GaIn2Mg2Ru [C2/m]
functional: DFT-r2SCAN
remark: doubtful: the cell and its end members may not have kept one structure
alloy formation enthalpy from the R-3m parent compounds Mg2RuGa3 and Mg2RuIn3: 21.35 meV/atom